First-principles data

Within r²SCAN+rVV10, a free-standing wurtzite (P6_3mc) AlN(0001) slab with 6 cation layers (2×2 cell, with 1 × (F⁻ added on the positive face and H⁺ added on the negative face) per 33 Å² cell, faces named by its polarization as cut) (remark: not checked against measurements; the film left that phase as it relaxed, and what it became depends on the search) is found to have a mean bond distance of F with cation coordination number 1 at the P⁺ face of 1.66 Å, a mean Bader charge of F bound to 1 cation(s) at the polarization's positive face of -0.87 e, an average bond length of 3-fold coordinated N at the positive polar surface of 1.79 Å, an average Bader charge of 3-fold coordinated N on the positive polar surface of -2.34 e, an average bond length of 4-fold coordinated N at the positive polar surface of 1.88 Å and an average Bader charge of 4-fold coordinated N on the positive polar surface of -2.41 e.
a substrate-free TiO$_2$ film (tetragonal rutile, P42/mnm) with (001) orientation and 10 layers of cations (2×2 cell, with 8 HF taken up on each face per 84 Å² cell) was studied in r²SCAN+rVV10 (remark: not checked against measurements; sensitive to the arrangement of H), where its mean bond length of F bound to 1 cation (at the face with the higher vacuum level) equals 1.82 Å, its mean Bader charge of F bound to 1 cation (at the face with the higher vacuum level) equals -0.66 e, its average bond length of 2-fold coordinated F at the surface with the higher vacuum level equals 2.00 Å, its mean Bader charge on F atoms coordinated to 2 cations on the higher-vacuum-level face equals -0.75 e, its average bond length of 2-fold coordinated O at the surface with the higher vacuum level equals 1.83 Å and its mean Bader charge on O atoms coordinated to 2 cations on the higher-vacuum-level face equals -1.09 e.